Relaxed structures from a DFT study of a recoiling Ga atom in GaN (P63mc); wurtzite structure, bonded to 4 N, 192-atom cell at 0 K, 33° from pointing at a bonded neighbour, on a line that passes 0.2 Å from the Ga atom 3.2 Å ahead

They can include metastable forms, forms that only their symmetry keeps from distorting, and reference structures, such as a clean host or a free molecule. Many lattices were held, and may come from another functional. Learned potentials proposed many of the starting structures, and made any amorphous part.

A supercell after a recoil (96 Ga and 96 N atoms), relaxed in r2SCAN:
192
Lattice="4.7818 8.2823 -10.3832 -4.7818 -8.2823 -10.3832 -4.7818 13.8038 0" pbc="T T T"
N 0.099 2.019 -18.815
N -1.499 4.792 -18.81
N -3.114 7.559 -18.829
N -4.682 10.309 -18.801
N -3.092 13.063 -18.799
Ga -1.491 1.102 -18.169
Ga -3.092 3.856 -18.179
Ga 0.097 3.858 -18.182
Ga -1.511 6.659 -18.212
Ga -3.09 9.39 -18.162
Ga -4.686 12.146 -18.161
N -1.497 6.724 -16.302
N -1.494 1.099 -16.204
N -3.087 3.842 -16.232
N 0.096 3.854 -16.233
N -4.673 6.618 -16.202
N -6.272 9.38 -16.194
N -3.095 9.411 -16.214
N -1.496 12.149 -16.204
N -4.689 12.154 -16.204
N -3.088 14.905 -16.212
Ga -1.498 4.865 -15.701
Ga -1.497 -0.739 -15.573
Ga -3.093 2.015 -15.585
Ga 0.103 2.028 -15.588
Ga 1.663 4.785 -15.558
Ga -6.265 7.538 -15.558
Ga -3.087 7.565 -15.565
Ga 0.096 7.56 -15.566
Ga -4.684 10.315 -15.56
Ga -1.493 10.308 -15.565
Ga -3.086 13.063 -15.572
Ga -4.643 4.779 -15.544
N -1.528 5.341 -13.946
N -3.093 -3.502 -13.618
N -4.704 -0.776 -13.623
N -1.507 -0.73 -13.595
N -3.144 1.925 -13.613
N 0.142 1.926 -13.612
N -4.677 4.767 -13.585
N 1.676 4.768 -13.595
N -6.272 7.539 -13.603
N -3.164 7.692 -13.62
N 0.165 7.679 -13.623
N -1.489 10.329 -13.61
N -4.715 10.357 -13.608
N -3.077 13.042 -13.616
N 0.106 13.08 -13.625
N -1.496 15.833 -13.611
Ga -1.502 1.114 -13.052
Ga -3.102 -1.666 -12.984
Ga -4.729 1.04 -12.979
Ga -6.291 3.865 -12.965
Ga -7.866 6.621 -12.975
Ga -4.654 6.631 -12.968
Ga 1.656 6.626 -12.971
Ga -1.502 6.904 -13.005
Ga -6.278 9.388 -12.979
Ga -3.116 9.476 -12.96
Ga 0.138 9.467 -12.968
Ga -4.687 12.172 -12.967
Ga -1.476 12.153 -12.979
Ga -3.048 14.857 -12.974
Ga 0.1 14.916 -12.983
Ga -1.489 17.677 -12.968
N -1.499 4.345 -12.898
Ga -3.23 3.708 -12.849
Ga 0.232 3.71 -12.849
N -1.501 6.69 -11.06
N -4.682 -4.409 -11.023
N -6.292 -1.663 -11.023
N -3.08 -1.638 -11.025
N -4.688 1.067 -11.022
N -6.303 3.856 -11.009
N -7.87 6.622 -11.017
N -4.679 6.609 -11.008
N 1.682 6.608 -11.009
N -6.276 9.391 -11.02
N -3.103 9.418 -11.005
N 0.106 9.401 -11.011
N 3.287 9.383 -11.022
N -1.488 12.143 -11.02
N -4.698 12.179 -11.009
N 1.693 12.15 -11.02
N -3.086 14.871 -11.012
N 0.087 14.906 -11.028
N -1.475 17.665 -11.01
N 0.089 20.427 -11.013
N -3.198 3.759 -10.894
N 0.203 3.759 -10.893
Ga -1.498 4.757 -10.678
Ga -4.681 -6.257 -10.388
Ga -6.281 -3.499 -10.38
Ga -3.087 -3.497 -10.38
Ga -4.697 -0.76 -10.382
Ga -1.501 -0.711 -10.368
Ga -6.28 2.02 -10.373
Ga -7.885 4.781 -10.369
Ga -6.275 7.545 -10.384
Ga 3.277 7.542 -10.377
Ga -3.094 7.556 -10.378
Ga 0.096 7.55 -10.376
Ga -4.695 10.317 -10.364
Ga -1.49 10.306 -10.371
Ga 1.699 10.307 -10.377
Ga -3.072 13.044 -10.366
Ga 0.102 13.07 -10.381
Ga -1.492 15.831 -10.372
Ga 1.677 15.829 -10.389
Ga 0.109 18.591 -10.371
Ga -3.125 1.962 -10.31
Ga 0.14 1.967 -10.298
Ga -4.727 4.776 -10.327
Ga 1.73 4.78 -10.322
N -1.494 4.782 -8.528
N -3.092 -3.493 -8.43
N -4.676 -0.733 -8.444
N -1.498 -0.737 -8.423
N -6.271 2.02 -8.422
N -3.076 1.99 -8.388
N 0.088 1.988 -8.377
N -4.699 4.793 -8.388
N 1.709 4.786 -8.381
N 0.1 7.541 -8.422
N 3.286 7.545 -8.419
N -6.282 7.553 -8.425
N -3.094 7.551 -8.425
N -4.689 10.309 -8.415
N -1.494 10.305 -8.415
N 1.694 10.297 -8.424
N -3.083 13.055 -8.413
N 0.098 13.068 -8.427
N -1.502 15.825 -8.416
Ga -3.103 -1.661 -7.781
Ga -4.69 1.091 -7.765
Ga -6.28 3.859 -7.769
Ga -3.063 3.882 -7.833
Ga 0.072 3.884 -7.82
Ga -7.869 6.623 -7.787
Ga -4.687 6.639 -7.78
Ga -1.499 6.591 -7.828
Ga 1.693 6.629 -7.774
Ga -6.285 9.392 -7.779
Ga -3.087 9.385 -7.78
Ga 0.097 9.376 -7.782
Ga -4.678 12.142 -7.772
Ga -1.483 12.141 -7.769
Ga -3.078 14.89 -7.762
Ga 0.097 14.904 -7.776
Ga -1.485 17.666 -7.762
Ga -1.498 1.08 -7.73
N -3.085 3.875 -5.859
N -1.504 6.621 -5.853
N -3.095 -1.657 -5.827
N -4.675 1.125 -5.826
N -1.494 1.098 -5.795
N 0.093 3.863 -5.846
N -4.689 6.639 -5.826
N 1.692 6.625 -5.815
N -6.291 9.396 -5.821
N -3.093 9.391 -5.825
N 0.092 9.375 -5.826
N -4.688 12.15 -5.822
N -1.48 12.15 -5.811
N -3.082 14.902 -5.814
Ga -1.504 -0.744 -5.166
Ga -3.084 2.048 -5.192
Ga 0.106 2.029 -5.188
Ga -4.677 4.793 -5.206
Ga -1.498 4.787 -5.205
Ga 1.686 4.777 -5.196
Ga -3.089 7.546 -5.197
Ga 0.083 7.531 -5.197
Ga -6.282 7.555 -5.19
Ga -4.69 10.307 -5.185
Ga -1.494 10.306 -5.185
Ga -3.084 13.059 -5.181
N -1.505 -0.748 -3.217
N 0.106 2.021 -3.231
N -3.056 2.072 -3.237
N -1.49 4.787 -3.244
N -3.09 7.548 -3.237
N -4.686 10.308 -3.231
N -1.502 10.302 -3.226
N -3.097 13.061 -3.227
Ga -1.492 1.103 -2.597
Ga -3.079 3.89 -2.593
Ga 0.095 3.861 -2.598
Ga -1.512 6.61 -2.597
Ga -3.096 9.386 -2.596
Ga -4.691 12.145 -2.585
N -3.085 9.385 -0.641
